crystal, system, method, remark, result
"silanol-terminated SiO2(101) in the α-cristobalite structure, αOH = 4.9 OH/nm² (single silanols only)", "reaction O-Sn(NMe2)3* + H2O → O-Sn(NMe2)2(OH)* + HNMe2 (co-reactant's ligand exchange; following O-H* + Sn(NMe2)4 → O-Sn(NMe2)3* + HNMe2; the grafted Sn is bonded to one O of the surface), 1.63 nm² cell", transition-state theory on RPBE//r²SCAN+rVV10, r2SCAN+rVV10 missed its lab check on barriers; a barrierless path may exist; a lower path may exist; the products lie above the transition state, "log10 of the rate of crossing the barrier in s⁻¹ (from the gas at 1 Torr, per free site, 200 °C) -0.3; log10 of the rate of crossing the barrier in s⁻¹ (from the gas at 1 Torr, per free site, 300 °C) -0.1; log10 of the rate of crossing the barrier in s⁻¹ (from the gas at 1 Torr, per free site, 400 °C) 0.1; log10 of the rate constant of crossing the barrier in s⁻¹ (from the adsorbed state, 100 °C) 6.2; log10 of the rate constant of crossing the barrier in s⁻¹ (from the adsorbed state, 200 °C) 7.4; log10 of the rate constant of crossing the barrier in s⁻¹ (from the adsorbed state, 300 °C) 8.1"
otherwise Br-terminated Si(001)-(2×1), "reaction GeH4(g) → GeH3* + H* (dissociative adsorption) at the two atoms of one dimer (bare Si and bare Si), 2.36 nm² cell", transition-state theory on r²SCAN+rVV10, this method missed its lab check on barriers, "log10 of the rate of crossing the barrier in s⁻¹ (from the gas at 1 Torr, per free site, 600 °C) 4.4; log10 of the rate of crossing the barrier in s⁻¹ (from the gas at 1 Torr, per free site, 800 °C) 4.1; log10 of the rate of crossing the barrier in s⁻¹ (from the gas at 1 Torr, per free site, 1000 °C) 4.0; log10 of the rate constant of crossing the barrier in s⁻¹ (from the adsorbed state, 400 °C) 10.7; log10 of the rate constant of crossing the barrier in s⁻¹ (from the adsorbed state, 600 °C) 11.1; log10 of the rate constant of crossing the barrier in s⁻¹ (from the adsorbed state, 800 °C) 11.3"
H/AlN(0001), "reaction GaCH3(g) + H* → GaH(CH3)* (insertion in a surface bond) at a surface Al atom, H on three top atoms in four, 1.00 nm² cell", transition-state theory on ωB97M-V//r²SCAN+rVV10, not checked against measurements; the saddle may be that of another motion, "log10 of the rate of crossing the barrier in s⁻¹ (from the gas at 1 Torr, per free site, 1600 °C) 4.3; log10 of the rate constant of crossing the barrier in s⁻¹ (from the adsorbed state, 1100 °C) 7.1; log10 of the rate constant of crossing the barrier in s⁻¹ (from the adsorbed state, 1350 °C) 8.0; log10 of the rate constant of crossing the barrier in s⁻¹ (from the adsorbed state, 1600 °C) 8.6"
β-Si3N4(0001) with 6.0 OH and 6.0 NH per nm², "reaction O-H* + HfCl4 → O-HfCl3* + HCl (first ligand exchange), 1.50 nm² cell", transition-state theory on r²SCAN+rVV10, this method missed its lab check on barriers; a lower path may exist; the products lie above the transition state, "log10 of the rate of crossing the barrier in s⁻¹ (from the gas at 1 Torr, per free site, 200 °C) -1.6; log10 of the rate of crossing the barrier in s⁻¹ (from the gas at 1 Torr, per free site, 300 °C) -1.3; log10 of the rate of crossing the barrier in s⁻¹ (from the gas at 1 Torr, per free site, 400 °C) -1.1; log10 of the rate constant of crossing the barrier in s⁻¹ (from the adsorbed state, 100 °C) -3.1; log10 of the rate constant of crossing the barrier in s⁻¹ (from the adsorbed state, 200 °C) 0.1; log10 of the rate constant of crossing the barrier in s⁻¹ (from the adsorbed state, 300 °C) 2.3"
H-terminated Si(001)-(2×1), "reaction AsH3(g) + H* → AsH2* + H2(g) (exchange with a surface group; the two bonds swap partners) at a surface Ge atom next to Si, 2.36 nm² cell", transition-state theory on HSE06-D3(BJ)//r²SCAN+rVV10, not checked against measurements, "log10 of the rate of crossing the barrier in s⁻¹ (from the gas at 1 Torr, per free site, 400 °C) -9.6; log10 of the rate of crossing the barrier in s⁻¹ (from the gas at 1 Torr, per free site, 600 °C) -6.6; log10 of the rate of crossing the barrier in s⁻¹ (from the gas at 1 Torr, per free site, 800 °C) -4.7; log10 of the rate of crossing the barrier in s⁻¹ (from the gas at 1 Torr, per free site, 1000 °C) -3.3; log10 of the rate constant of crossing the barrier in s⁻¹ (from the adsorbed state, 400 °C) -1.9; log10 of the rate constant of crossing the barrier in s⁻¹ (from the adsorbed state, 600 °C) 1.4"
H-covered Ge(110), "reaction GeCl2(g) + H* → GeHCl2* (insertion in a surface bond) at a surface Ge atom, 1.36 nm² cell", transition-state theory on ωB97M-V//r²SCAN+rVV10 with a CCSD(T) cluster correction, not checked against measurements, "log10 of the rate of crossing the barrier in s⁻¹ (from the gas at 1 Torr, per free site, 300 °C) -6.1; log10 of the rate of crossing the barrier in s⁻¹ (from the gas at 1 Torr, per free site, 400 °C) -5.0; log10 of the rate of crossing the barrier in s⁻¹ (from the gas at 1 Torr, per free site, 500 °C) -4.1; log10 of the rate constant of crossing the barrier in s⁻¹ (from the adsorbed state, 300 °C) 1.5; log10 of the rate constant of crossing the barrier in s⁻¹ (from the adsorbed state, 400 °C) 3.1; log10 of the rate constant of crossing the barrier in s⁻¹ (from the adsorbed state, 500 °C) 4.3"
"H-passivated Si(001)-2×1, except at the reaction site, with a single C atom in the closest non-bonded top-layer site of the same type", "reaction Si2H6(g) → SiH3* + SiH3* (dissociative adsorption) at the two atoms of one dimer (bare Si and bare Si), 2.36 nm² cell", transition-state theory on RPBE//r²SCAN+rVV10, r2SCAN+rVV10 missed its lab check on barriers, "log10 of the rate of crossing the barrier in s⁻¹ (from the gas at 1 Torr, per free site, 400 °C) -5.2; log10 of the rate of crossing the barrier in s⁻¹ (from the gas at 1 Torr, per free site, 600 °C) -3.6; log10 of the rate of crossing the barrier in s⁻¹ (from the gas at 1 Torr, per free site, 800 °C) -2.5; log10 of the rate of crossing the barrier in s⁻¹ (from the gas at 1 Torr, per free site, 1000 °C) -1.8"
hydroxylated (0001) surface of α-Al2O3 with a bridging OH density of 15.3 nm⁻², "reaction O-H* + SiH4 → O-SiH3* + H2 (first ligand exchange), 1.37 nm² cell", transition-state theory on ωB97M-V//r²SCAN+rVV10, r2SCAN+rVV10 missed its lab check on barriers, "log10 of the rate of crossing the barrier in s⁻¹ (from the gas at 1 Torr, per free site, 100 °C) -16.6; log10 of the rate of crossing the barrier in s⁻¹ (from the gas at 1 Torr, per free site, 200 °C) -12.7; log10 of the rate of crossing the barrier in s⁻¹ (from the gas at 1 Torr, per free site, 300 °C) -10.1; log10 of the rate of crossing the barrier in s⁻¹ (from the gas at 1 Torr, per free site, 400 °C) -8.2; log10 of the rate constant of crossing the barrier in s⁻¹ (from the adsorbed state, 100 °C) -10.8; log10 of the rate constant of crossing the barrier in s⁻¹ (from the adsorbed state, 200 °C) -6.2"